DFT results

At the SCAN+rVV10 level, the (11-20) surface of Ni3Ag3Sn2 [R-3m] (10.9 Å film) shows a density of electronic states g(E) within roughly 0.2 eV on either side of the Fermi level of 0.477 states/eV per atom.
According to EAM (force field), WPt4Cu3 [I4/mmm] has an elastic stiffness c44 of 88.81 GPa, a VRH Poisson's ratio of 0.378, a longitudinal sound speed in the polycrystalline material of 4.001 km s⁻¹, a transverse acoustic velocity v_T in polycrystalline form of 1.773 km s⁻¹ and a θ_D^el of 248.5 K.
According to HSE, Sn_P in HfP2S6 [Fdd2] (site fraction 1/8) (remark: doubtful: it includes the strain energy of another functional's geometry) has a substitution energy of 2.06 eV.
According to r²SCAN, the (001) surface of CoTi2Se4 [C2/m] (10.7 Å film) (remark: doubtful) has a surface energy γ of 1.16 J m⁻².
According to GGA-PBEsol, a (0001)-oriented surface of V3N2 [R-3c] (9.4 Å thick) has a density of electronic states g(E) within roughly 0.2 eV on either side of the Fermi level of 0.823 states/eV per atom.
According to BEEF-vdW, Zn_Fe in Rh2O3(II)-type diiron trioxide (site fraction 1/16) (remark: doubtful: the moment doesn't fit the electron count, so bands are partly filled on this k-mesh) has a net spin magnetisation per cell of 56.72 μ_B and a largest atomic spin magnetic moment of 3.850 μ_B.
According to v2-sregTM, CrRu5Al4 [P4/mmm] has a density of electronic states g(E) within roughly 0.2 eV on either side of the Fermi level of 0.712 states/eV per atom, a spin polarization near E_F of 18.00 % and a largest atomic spin magnetic moment of 1.432 μ_B.
According to DD-r2SCANH, Cs3MnCl5 [I4/mcm] has a computed largest energy gap near the Fermi level of 7.519 eV, a computed E_LUMO − E_HOMO of 7.519 eV and a largest atomic spin magnetic moment of 4.531 μ_B.